Simulation summary

At the DFT-r2SCAN level, Sr2AuZn2 in C2/m shows an occupation n_5d per Au atom of 9.8, an E$_{F}$-referenced center of mass of the occupied Au 5d partial DOS of -4.79 eV, an occupation n_3d per Zn atom of 10 and an E$_{F}$-referenced center of mass of the occupied Zn 3d partial DOS of -7.46 eV.
At the r²SCAN+rVV10 level, trigonal PbUTaS$_{6}$ in P$\bar{3}$1c shows an occupation n_5d per Ta atom of 3.5, an occupation n_3p per S atom of 4.5 and a centroid of the occupied S 3p PDOS (E$_{VBM}$ = 0) of -2.84 eV.